r2SCANh gives Y₄NiMn₃O₁₂ (P1̄, triclinic) a largest site-resolved magnetic moment of 3.30 Bohr magnetons, a saturation magnetic polarisation J_s of 0.691 T and a min(E_non-FM) − E_FM of 4 meV per magnetic atom.